Simulation summary

When the surface step RuF5* + Zn* → RuF4* + ZnF* on an Ru(0001) slab carrying 15.7 preadsorbed Zn atoms per nm² (1.02 nm² cell) is calculated with harmonic transition-state theory on RPBE//rev-vdW-DF2 (remark: an adsorbed state may be short-lived; it may split as it lands; the barrier may be too low, as DFT didn't follow the whole path; no saddle, as the path falls straight to the products; may be too fast, as any rise to the separated fragments isn't counted), the log10 of the forward rate constant in s⁻¹ (200 °C, per site at unit coverages) is 9.1, the log10 of the forward rate constant in s⁻¹ (300 °C, per site at unit coverages) is 9.7 and the log10 of the forward rate constant in s⁻¹ (400 °C, per site at unit coverages) is 10.0.